First-principles data

Crystal	Symmetry	Theory	Result
Zr2Ge	Pnma	r2SCAN	average QTAIM atomic volume of Zr 17.9 Å³; average QTAIM atomic volume of Ge 25.5 Å³
Fe<sub>2</sub>Rb<sub>3</sub>Cl<sub>8</sub>	C2/m	r²SCAN+U+rVV10	max. atomic-sphere spin moment m<sub>s</sub> 3.72 Bohr magnetons
Sr2Mg3Zn6	Cmmm	r2SCAN	zz component of the Sr electric-field-gradient tensor in its principal axis system -0.76 ×10²¹ V/m²; EFG asymmetry parameter η at the Sr site 0.48; unsigned quadrupole coupling constant (QCC) of Sr 5.60 MHz; position of the highest-frequency peak in the strontium NQR spectrum 0.916 MHz
brownmillerite-type GaMnSr<sub>2</sub>O<sub>5</sub>	-	r²SCAN+U	unsigned quadrupole coupling constant (QCC) of Mn 5.85 MHz; position of the highest-frequency peak in the manganese NQR spectrum 1.75 MHz; zz component of the Ga electric-field-gradient tensor in its principal axis system -8.69 ×10²¹ V/m²; EFG asymmetry parameter η at the Ga site 0.30; unsigned quadrupole coupling constant (QCC) of Ga 35.9 MHz; position of the highest-frequency peak in the gallium NQR spectrum 18.2 MHz